First-principles data

| Crystal | Symmetry | Method | Result |
|---|---|---|---|
| Nb1 W1 | P2₁/m | DFT (PBEsol) | electron-phonon coupling parameter 0.281; electron MFP at room temperature 14.62 nm |
| Al1 In1 Mo2 O8 | P3̄m1 | TM | average volume per atom 16 Å3/atom |